DFT results

Calculations on intermetallic Mg$_2$RhAu(110) surface (P4/mmm) (9.1 Å film) with HSE06 yield a calculated bandgap of 0.00 eV. With PBEsol, we obtain for intermetallic Mg$_4$PdZn$_2$(0001) surface (R$\bar{3}$m) (7.2 Å film) a calculated bandgap of 0.00 eV. Calculations on intermetallic TiNi$_8$(100) surface (I4/mmm) (14.9 Å film) with PBEsol yield a calculated bandgap of 0.00 eV. Calculations on the (001) surface of Pt4In (Imma) (6.9 Å film) with HSE06 yield a calculated bandgap of 0.00 eV. Calculations on the (001) surface of rhodium bismuth selenide RhBiSe (P2$_1$3) (9.4 Å film) with HSE06 yield a calculated bandgap of 0.31 eV. Calculations on ScSi2TaO8 (I-4m2) with GW (G₀W₀@PBE) yield a calculated bandgap of 5.58 eV. With HSE06, we obtain for the (001) surface of Sc2Ge (P4/nmm) (14.8 Å film) a calculated bandgap of 0.00 eV. With mBEEF, we obtain for ordered InSe$_{0.5}$S$_{0.5}$ (Pmn2$_1$) a calculated bandgap of 1.81 eV. With HSE06, we obtain for ordered Hf$_{0.5}$Zr$_{0.5}$O$_2$ (I4$_1$/amd) a calculated bandgap of 5.19 eV. With r²SCAN, we obtain for a 2D form of hafnium molybdenum tin selenide HfMoSn$_2$Se$_8$ (C2/m) (2 layers) (remark: not the ground state) a calculated bandgap of 0.00 eV. With BEEF-vdW, we obtain for intermetallic CoPt$_2$Pd (P4/mmm) a calculated bandgap of 0.00 eV. With HISS, we obtain for intermetallic LiNbOsSn(110) surface (F$\bar{4}$3m) (13.4 Å film) a calculated bandgap of 0.00 eV. Calculations on the (001) surface of cesium mercury gallium selenide CsHg$_2$GaSe$_4$ (I222) (4.6 Å film) with HISS yield a calculated bandgap of 3.53 eV. With AM05, we obtain for intermetallic W$_2$NiIr$_3$Co$_2$ (Pm) a calculated bandgap of 0.00 eV. With HSE06, we obtain for Bi$_2$AsSe(11$\bar{2}$0) surface (R$\bar{3}$m) (10.2 Å film) a calculated bandgap of 0.00 eV. With sX-LDA, we obtain for KICl$_2$(001) surface (C2/c) (17.3 Å film) a calculated bandgap of 3.03 eV. Calculations on C49 ZrSi$_2$ with HSE06 yield a calculated bandgap of 0.00 eV. Measurements on it find a band gap of 0 eV (metallic, no gap). With HSE06, we obtain for Ti$_4$PbCaBa$_2$O$_{12}$ (Fmm2) a calculated bandgap of 3.69 eV. Calculations on the (010) WMnAl2O8 surface (Cmmm, No. 65) (9.7 Å film) with AM05 (remark: doubtful: the gap is so narrow that the bands may be crossed or inverted) yield a calculated bandgap of 0.07 eV. Calculations on intermetallic BaRh$_2$Zn(11$\bar{2}$0) surface (R3m) (4.4 Å film) with HISS+SOC (remark: doubtful) yield a calculated bandgap of 0.29 eV. Calculations on intermetallic MoCoNi$_2$(100) surface (I4/mmm) (8.7 Å film) with HSE06 yield a calculated bandgap of 0.00 eV. Calculations on CsCl-type AlY(110) surface (10.1 Å film) with HSEsol yield a calculated bandgap of 0.00 eV. With r²SCAN, we obtain for a thin film exposing the (10$\bar{1}$0) face of intermetallic Sr$_2$Ag$_6$Sn (about 10 Å thick (on the ordered crystal's own axes), with Au for the outermost Ag) a calculated bandgap of 0.00 eV. Calculations on a thin film exposing the (001) face of Y$_2$GeSb (about 8 Å thick (on the ordered crystal's own axes)) with PBEsol yield a calculated bandgap of 0.00 eV.